Computed values

| crystal | symmetry | theory | remark | electron effective mass [m_0] |
|---|---|---|---|---|
| CdPbSSe | C2/m, monoclinic | r²SCAN | doubtful | 0.23 |
| ClCoO6Sr | P312, trigonal | r²SCAN | doubtful | 1.22 |